DFT results

crystal; symmetry; system; theory; remark; result
ordered Cs0.25Rb0.25K0.5CdAs; C2/m, #12; -; r²SCAN; -; atomic volume 31.8 Å3/atom
TaNbWMo; I4/mmm; -; HSE06; -; atomic volume 16.6 Å3/atom
Hf3TaN; Pm-3m, #221; -; SevenNet-0 (machine-learned potential); -; "longitudinal sound speed in the polycrystalline material 3.999 km/s; polycrystalline transverse sound velocity 1.893 km/s; θ_D from elastic constants 240.8 K"
CaAg4Au; R3m, #160; -; r²SCAN; -; "mean density of states in a window of roughly ±0.4 eV centred on E_F 0.373 states/eV per atom; max. Γ phonon freq. (computed cell) 236.6 1/cm; ΔE_mix vs. F-43m CaAu5 and F-43m CaAg5 -34.43 meV per atom"
GaTlF6; R-3, #148; -; LDA; -; E_f -2.33 eV atom⁻¹
YLuPBiO8; I-4m2, #119; -; LDA; -; effective mass of electrons 0.56 m_e
Co4N; Pm-3m; +1.5% biaxial strain in the (111) plane; TASK; -; net magnetic moment μ 1.41 μB/atom
KScSeTe; R3m, #160; -; MACE-MPA-0 (machine-learned potential); -; E_f -1.44 eV atom⁻¹
K2WO2F4; C2/m, #12; -; HSE06; -; calculated minimum direct energy gap 4.274 eV
Cr6AlGa2C3; C2/m, #12; -; MACE-MPA-0 (machine-learned potential); -; E_f -0.18 eV atom⁻¹
YScPdZn; Amm2, #38; -; GGA-PBEsol; without LO-TO splitting; ω_max(Γ) 206 1/cm
CdBe7S5Se3; P3m1, #156; +1% biaxial strain in the (0001) plane; r²SCAN; -; "lattice parameter a 3.626 Å; cell length c 23.78 Å; density ρ 3.512 g/cc; average nearest-neighbour interatomic distance 2.166 Å; shortest Be nearest-neighbour distance 2.084 Å; first-shell Be bond distance (max.) 2.235 Å"
YIn4N5; I-4m2, #119; -; vdW-DF; doubtful: the gap is so narrow that the bands may be crossed or inverted; calculated VBM–CBM gap 0.02 eV
YOsH6; R-3m, #166; -; GGA-PBEsol; -; bulk modulus K 81 GPa
ordered Mg0.25Cd0.5Hg0.25Se; Amm2, #38; -; r²SCAN; -; atomic volume 28.4 Å3/atom
AgCd2InO4; I-42m; -; SevenNet-0+D3(BJ) (machine-learned potential); -; "C44 19.02 GPa; isotropic Poisson ratio (VRH) 0.440"
PtNi3; R-3m, #166; -; HSE12; -; calculated VBM–CBM gap 0.00 eV
Zn4Cu; I4/mmm, #139; on the lattice of Pt4Cu; GGA-PBEsol; -; minimum optical phonon frequency ω_min at the Γ point (imaginary modes negative) 51.37 1/cm
ordered GaP0.8Sb0.2; Imm2, #44; -; GGA-PBEsol; doubtful; "mean electronic dielectric constant ε_∞ 12.17; long-wavelength index of refraction (isotropic average) 3.489"
SrAl2S2Se2; Cccm, #66; -; PET-MAD-S 1.6+D3(BJ) (machine-learned potential); -; bulk modulus K 40 GPa
HgMg4SSe4; R3m; -; r2SCAN+rVV10; -; E_f -1.24 eV atom⁻¹
BeZn3Se3Te; R3m, #160; -; HSE06; -; E_f -0.74 eV atom⁻¹
Hg6SeTe5; P3m1; -; r²SCAN; -; calculated VBM–CBM gap 0.00 eV
ordered GeS0.5Se1.5; P-3m1, #164; -; HSE06; -; calculated VBM–CBM gap 0.43 eV